DFT results

According to PBE, a neutral vacant oxygen site (Va_O) in CaTaO3 (space group Pm-3m) (supercell of 40 atoms) has a density of states within about 0.4 eV of the Fermi level of 0.198 states/eV per atom.
According to PBE, Si5Ge2C (space group P-42m) has a density of states within about 0.4 eV of the Fermi level of 0.093 states/eV per atom.
At the r²SCAN level, a neutral vacant aluminum site (Va_Al) (next to 8 Al, 2 Ti and 2 W) in Ti3WAl8 (space group Amm2) (supercell of 36 atoms) shows a density of states within about 0.4 eV of the Fermi level of 0.459 states/eV per atom.
At the PBE level, bismuth substituting for silicon (Bi_Si) (next to 4 C) in ordered Ge0.5SiSn0.5C (space group P3m1) (1/8 substitution) shows a density of states within about 0.4 eV of the Fermi level of 0.141 states/eV per atom.
At the PBE level, bcc tantalum metal shows a density of states within about 0.4 eV of the Fermi level of 1.272 states/eV per atom.
At the LDA level, jacutingaite (Pt2HgSe3) shows a density of states within about 0.4 eV of the Fermi level of 0.186 states/eV per atom.
According to PBEsol, a neutral vacant iridium site (Va_Ir) in Mo6IrPt (space group Pm-3) (supercell of 32 atoms) has a density of states within about 0.4 eV of the Fermi level of 0.982 states/eV per atom.
According to r²SCAN, Ti2Ta2NbVC6 (space group Amm2) has a density of states within about 0.4 eV of the Fermi level of 0.379 states/eV per atom.
At the LDA level, Cd4SO3 (space group Pm-3m) (remark: doubtful) shows a density of states within about 0.4 eV of the Fermi level of 0.026 states/eV per atom.
According to r²SCAN, a neutral N interstitial in AuCu2Sn3 (space group P-1) (24-atom cell) has a density of states within about 0.4 eV of the Fermi level of 0.329 states/eV per atom.
At the RPBE level, Ag4AuCuSn6 (space group R-3) shows a density of states within about 0.4 eV of the Fermi level of 0.370 states/eV per atom.
According to PBE+D3(BJ), a neutral vacant tantalum site (Va_Ta) in TaMoS4 (space group P-6m2) (supercell of 24 atoms) has a density of states within about 0.4 eV of the Fermi level of 0.285 states/eV per atom.